Simulation summary

r2SCAN molecular dynamics predicts that the Si recoil in Si2N2O (sinoite structure, axes c < b < a, bonded to 3 N and 1 O, 200-atom cell at 0 K, kicked about 3° off the line of one of its bonds, towards that neighbour, 3° from pointing at a bonded neighbour, 97° from the c axis, on a line that passes 0.1 Å from the O atom 1.6 Å ahead) (remark: this method missed its lab check in oxides) has a threshold displacement energy (for any lasting damage) of 31.1 eV and a threshold displacement energy (for a Frenkel pair, not necessarily of the struck atom) of 31.1 eV. r2SCAN molecular dynamics predicts that a recoiling O atom in InGaZnO4 (layered, Ga/Zn-ordered structure, axes b < a < c, bonded to 1 Ga and 3 In, 182-atom cell at 0 K, kicked along [-1 0.49 -0.37], 60° from pointing at a bonded neighbour, on a line that passes 0.8 Å from the Zn atom 3.7 Å ahead) (remark: this method missed its lab check in oxides; may be off, as a trajectory didn't conserve energy well; may depend on the k-points and the cell's size) has a threshold displacement energy (for any lasting damage) of 19.7 eV and a threshold displacement energy (for a Frenkel pair, not necessarily of the struck atom) of 19.7 eV. r2SCAN molecular dynamics gives the P recoil in InP (F-43m) (bonded to 4 In, 144-atom cell at 0 K, kicked along [0.75 0.4 1], 54° from pointing at a bonded neighbour, on a line that passes 1.4 Å from the P atom 3.9 Å ahead) (remark: not checked against measurements; may be off, as a trajectory didn't conserve energy well; may depend on what counts as a vacant site) a threshold displacement energy (for a Frenkel pair, not necessarily of the struck atom) of 13.7 eV. r2SCAN molecular dynamics gives the Hf recoil in HfO2 (monoclinic baddeleyite structure, axes a < b < c, β = 99°, bonded to 7 O, 192-atom cell at 0 K, kicked along [-1 0.71 -0.52], 22° from pointing at a bonded neighbour, on a line that passes 0.8 Å from the O atom 4.9 Å ahead) (remark: this method missed its lab check in oxides) a threshold displacement energy (for any lasting damage) of 31.1 eV and a threshold displacement energy (for a Frenkel pair, not necessarily of the struck atom) of 31.1 eV. r2SCAN molecular dynamics predicts that the Si recoil in SiO2 (α-quartz structure, bonded to 4 O, 180-atom cell at 0 K, kicked about 3° off [11-20], 56° from pointing at a bonded neighbour, on a line that passes 0.3 Å from the Si atom 4.9 Å ahead) (remark: this method missed its lab check in oxides) has a threshold displacement energy (for any lasting damage) of 34.2 eV.